Simulation summary

formula  space group  system  theory  remark  result
Ag$_3$CsTe$_2$  C2/m  -  r2SCAN  -  bulk modulus 12 GPa
AgBPt$_2$  R3m  (11$\bar{2}$0) slab, 9.1 Å slab  r2SCAN+rVV10  -  density of states within about 0.2 eV of the Fermi level 0.314 states/eV per atom
Mn4AlSnC2  P-6m2  -  SevenNet-0 (machine-learned potential)  not the ground state  energy of formation -0.12 eV per atom
Ca$_3$Hf$_2$N$_6$Sn  C2/m  -  PBEsol  -  static permittivity 40.4